Computed values

calcite-type InBO3 (R-3c), O vacancy, in the growth that favours it most by r2SCAN with HSE06 band edges => E_form at the VBM (q = +2) -3.12 eV, E_form at the VBM (q = +1) -0.18 eV, E_form at the VBM (q = 0) 2.41 eV, E_form at the VBM (q = -1) 7.36 eV, E_form at the VBM (q = -2) 12.63 eV